When ordered Mg0.5Cd0.5GeP2 (space group I-4, tetragonal) is calculated with AMSET without the carriers' screening of phonons (r2SCAN's bands fitted to HSE06's, with spin-orbit coupling), the μ_n from AMSET at 900 K and 10¹⁹ electrons/cm³ is 39 cm²/Vs.